Calculated properties

Calculations on Ta_2/NiAl(110) (clean surface) (lowest form found, unreacted with the surface) with RPBE (remark: the same calculation in r2SCAN+rVV10 missed its lab check) yield a binding energy per atom against isolated adatoms (positive if bound) of 0.54 eV, an energy to detach one atom as an isolated adatom of 1.07 eV, an energy per atom relative to the bulk metal of 2.40 eV and a binding energy per atom against free atoms (positive if bound) of 5.07 eV. Calculations on a 5-atom Zn cluster on bare GaAs(110) (lowest form found, unreacted with the surface) with DFT-PBEsol (remark: the same calculation in r2SCAN+rVV10 missed its lab check; the flat form isn't level) yield a binding energy per atom against isolated adatoms (positive if bound) of 0.03 eV, an energy per atom relative to the bulk metal of 0.58 eV, a binding energy per atom against free atoms (positive if bound) of 1.00 eV and an energy to split into adsorbed clusters of 3 and 2 atoms of 0.04 eV. Calculations on Ti ad-cluster of 6 atoms on Ag(111) (lowest form found, unreacted with the surface) with RPBE (remark: the same calculation in r2SCAN+rVV10 missed its lab check; rests on an intact structure that is metastable against reacting with the surface) yield a binding energy per atom against isolated adatoms (positive if bound) of 1.32 eV, an energy to detach one atom as an isolated adatom of 1.71 eV, an energy per atom relative to the bulk metal of 1.35 eV, a binding energy per atom against free atoms (positive if bound) of 3.47 eV, an energy to split into adsorbed clusters of 4 and 2 atoms of 2.30 eV and an energy to split into adsorbed clusters of 3 and 3 atoms of 1.81 eV. With DFT-PBEsol, we obtain for a 3-atom Co cluster on bare wurtzite ZnO(10-10) (lowest form found, unreacted with the surface) (remark: the same calculation in r2SCAN+rVV10 missed its lab check; rests on an intact structure that is metastable against reacting with the surface) a binding energy per atom against isolated adatoms (positive if bound) of 0.70 eV, an energy to detach one atom as an isolated adatom of 1.30 eV, an energy per atom relative to the bulk metal of 2.08 eV and a binding energy per atom against free atoms (positive if bound) of 3.74 eV. Calculations on Sn ad-cluster of 6 atoms on Pt(111) (lowest form found, unreacted with the surface) with RPBE (remark: the same calculation in r2SCAN+rVV10 missed its lab check; a larger cell may hold a lower, longer shape) yield a binding energy per atom against isolated adatoms (positive if bound) of -0.44 eV, an energy to detach one atom as an isolated adatom of -1.10 eV, a binding energy per atom against free atoms (positive if bound) of 4.08 eV, an energy to split into adsorbed clusters of 4 and 2 atoms of -1.36 eV and an energy to split into adsorbed clusters of 3 and 3 atoms of -1.48 eV. Calculations on a 4-atom Pt cluster on bare rutile TiO2(110) (lowest form found, unreacted with the surface) with r2SCAN+rVV10 (remark: this method missed its lab check; depends on the slab's thickness) yield a binding energy per atom against isolated adatoms (positive if bound) of 1.56 eV, an energy to detach one atom as an isolated adatom of 2.26 eV, an energy per atom relative to the bulk metal of 1.97 eV, a binding energy per atom against free atoms (positive if bound) of 4.13 eV and an energy to split into adsorbed clusters of 2 and 2 atoms of 2.79 eV. Calculations on Re_4/1T-HfS2 (monolayer) (lowest form found, unreacted with the surface) with DFT-PBEsol (remark: the same calculation in r2SCAN+rVV10 missed its lab check; rests on an intact structure that is metastable against reacting with the surface; a cluster reacted with the surface in this method; the flat form isn't level) yield a binding energy per atom against isolated adatoms (positive if bound) of 0.62 eV, an energy per atom relative to the bulk metal of 3.00 eV, a binding energy per atom against free atoms (positive if bound) of 5.78 eV and an energy to split into adsorbed clusters of 2 and 2 atoms of 4.69 eV. Calculations on a 3-atom Ta cluster on the bare, p(2×2)-reconstructed Ge(100) surface with buckled dimers (lowest form found, including any reaction with the surface) with r2SCAN+rVV10 (remark: this method missed its lab check; may include a change of the surface itself; an atom lies within the surface; the lowest form lies wholly beneath the top layer; it reacts with the surface, and a lower structure may well be missing) yield a binding energy per atom against isolated adatoms (positive if bound) of 0.00 eV. Calculations on a 5-atom Nb cluster on hydroxylated α-Al2O3(0001), with 15.3 bridging OH per nm² (lowest form found, unreacted with the surface) with r2SCAN+rVV10 (remark: this method missed its lab check; rests on an intact structure that is metastable against reacting with the surface) yield a binding energy per atom against isolated adatoms (positive if bound) of 2.56 eV, an energy per atom relative to the bulk metal of 2.74 eV, a binding energy per atom against free atoms (positive if bound) of 4.02 eV and an energy to split into adsorbed clusters of 3 and 2 atoms of 4.85 eV. Calculations on Sb_5/β-Si3N4(0001) (bare surface) (lowest form found, unreacted with the surface) with r2SCAN+rVV10 (remark: this method missed its lab check; the surface is metastable, as it has a lower form) yield a binding energy per atom against isolated adatoms (positive if bound) of 0.61 eV, an energy to detach one atom as an isolated adatom of -0.56 eV and a binding energy per atom against free atoms (positive if bound) of 3.68 eV. Calculations on a 5-atom Pd cluster on bare TaC(100) (lowest form found, unreacted with the surface) with RPBE (remark: the same calculation in r2SCAN+rVV10 missed its lab check) yield a binding energy per atom against isolated adatoms (positive if bound) of 0.39 eV, an energy to detach one atom as an isolated adatom of 0.54 eV, a binding energy per atom against free atoms (positive if bound) of 3.02 eV and an energy to split into adsorbed clusters of 3 and 2 atoms of 0.72 eV. With RPBE, we obtain for a 5-atom Bi cluster on bare TiC(100) (lowest form found, unreacted with the surface) (remark: the same calculation in r2SCAN+rVV10 missed its lab check; a larger cell may hold a lower, longer shape) a binding energy per atom against isolated adatoms (positive if bound) of 0.54 eV, an energy to detach one atom as an isolated adatom of 0.58 eV, a binding energy per atom against free atoms (positive if bound) of 2.20 eV and an energy to split into adsorbed clusters of 3 and 2 atoms of 0.17 eV.